Computed values

crystal  space group  system  observed  functional  result
PtCd3Zn  No. 67  -  -  r²SCAN  density 8.74 g/cm³; energy above competing phases 26 meV/atom; cohesive energy 2.34 eV/atom; states at Fermi level 0.21 per eV per atom
Ba7O2(O2)5  No. 63  -  -  r²SCAN  density 5.58 g/cm³; energy above competing phases 10 meV/atom; cohesive energy 4.76 eV/atom
TiW4C5  No. 166  -  -  r²SCAN  density 13.51 g/cm³; energy above competing phases 50 meV/atom; cohesive energy 7.76 eV/atom; states at Fermi level 0.15 per eV per atom
YMn4Au3  No. 123  -  -  r²SCAN  density 10.66 g/cm³; energy above competing phases 42 meV/atom; cohesive energy 3.87 eV/atom; states at Fermi level 0.37 per eV per atom
Y4Cu3Ge5  P-6m2  -  -  r²SCAN  density 6.39 g/cm³; energy above competing phases 23 meV/atom; cohesive energy 4.70 eV/atom; states at Fermi level 0.45 per eV per atom
TaVCo2As2  Pmn21  -  -  r²SCAN  density 10.40 g/cm³; cohesive energy 5.03 eV/atom; states at Fermi level 0.469 per eV per atom
NaIn  Fd-3m  -  density = 4.7 g/cm³ (B32)  r²SCAN  density 4.66 g/cm³; energy above competing phases -25 meV/atom; cohesive energy 1.99 eV/atom; states at Fermi level 0.14 per eV per atom
BaCu6As2  No. 123  -  -  r²SCAN  density 7.29 g/cm³; energy above competing phases 14 meV/atom; cohesive energy 3.79 eV/atom; states at Fermi level 0.33 per eV per atom
LaMg3As3  No. 148  -  -  r²SCAN  density 4.02 g/cm³; energy above competing phases 27 meV/atom; cohesive energy 3.59 eV/atom
KMnO4  No. 88  -  KMnO4 (Pnma): density = 2.7 g/cm³ (293 to 298 K)  r²SCAN+U  density 2.77 g/cm³
Fe5Co4Si3  No. 164  -  -  r²SCAN  density 7.67 g/cm³; energy above competing phases 0 meV/atom; cohesive energy 5.05 eV/atom; states at Fermi level 0.21 per eV per atom
Au2In2Ga  No. 194  -  -  r²SCAN  density 10.48 g/cm³; cohesive energy 3.10 eV/atom; states at Fermi level 0.33 per eV per atom
K2NaAs  No. 216  -  -  r²SCAN  density 2.56 g/cm³; energy above competing phases 54 meV/atom; cohesive energy 1.87 eV/atom
Hf2FeCo3Si4  No. 115  -  -  r²SCAN  density 8.86 g/cm³; energy above competing phases 17 meV/atom; cohesive energy 5.66 eV/atom; states at Fermi level 0.38 per eV per atom
LuCoC  No. 131  -  -  r²SCAN  density 9.54 g/cm³; states at Fermi level 0.49 per eV per atom
LaAuSn  No. 186  -  -  r²SCAN  density 9.10 g/cm³; cohesive energy 4.48 eV/atom; states at Fermi level 0.069 per eV per atom
MnFeO3  No. 12  -  MnFeO3 (bixbyite, Ia-3): density = 5.032 g/cm³ (X-ray)  r²SCAN+U  density 4.66 g/cm³; energy above competing phases 55 meV/atom
Mn5Fe2S8  No. 5  -  -  r²SCAN+rVV10  density 3.44 g/cm³; cohesive energy 4.34 eV/atom
Pt2Al3  P63/mmc  -  Pt2Al3 (phase not stated): density = 9.862 g/cm³ (phase stable below 1794 K, X-ray)  r²SCAN  density 9.18 g/cm³; energy above competing phases 178 meV/atom; cohesive energy 5.33 eV/atom; states at Fermi level 0.44 per eV per atom
CrVI3Cl  No. 15  -  -  r²SCAN+U+rVV10  density 4.69 g/cm³
Mg2ZrC2  P-3m1  -  -  r²SCAN  density 4.12 g/cm³; energy above competing phases 261 meV/atom; cohesive energy 5.01 eV/atom
Li2WO4-IV  No. 15  -  -  r²SCAN  density 6.04 g/cm³; energy above competing phases 7 meV/atom; cohesive energy 5.63 eV/atom
Cu2NiTiO4  P2/m  -  Cu2NiTiO4 (CuFeO2 type, R-3m): density = 5.48 g/cm³ (X-ray density)  r²SCAN+U  density 5.51 g/cm³; energy above competing phases 11 meV/atom
SrTa2O6  No. 123  -  -  GGA-PBE  density 7.19 g/cm³; energy above competing phases 23 meV/atom; cohesive energy 7.07 eV/atom
MgMoB3  Cmcm  no spin  -  r²SCAN  density 5.29 g/cm³; cohesive energy 5.47 eV/atom; states at Fermi level 0.24 per eV per atom
CoCl3  No. 12  no spin  -  r²SCAN+rVV10  density 3.43 g/cm³; cohesive energy 3.18 eV/atom
ThPa2Hf2P5  No. 194  -  -  r²SCAN  density 9.51 g/cm³; energy above competing phases 57 meV/atom; cohesive energy 6.28 eV/atom; states at Fermi level 0.86 per eV per atom
CoPd2F6  P42/mnm  -  -  r²SCAN+U  density 5.37 g/cm³
Pd2MnIn  No. 225  -  -  r²SCAN  density 9.80 g/cm³; energy above competing phases -4 meV/atom; cohesive energy 4.02 eV/atom; states at Fermi level 0.41 per eV per atom
PBr3Cl6  No. 1  -  -  r²SCAN+D4  density 2.52 g/cm³; energy above competing phases 37 meV/atom
Tl2ZnTe2  I-42d  -  -  r²SCAN+rVV10  density 7.60 g/cm³; cohesive energy 2.62 eV/atom
PbMgF6  No. 148  -  -  r²SCAN  density 5.22 g/cm³; energy above competing phases -34 meV/atom; cohesive energy 3.98 eV/atom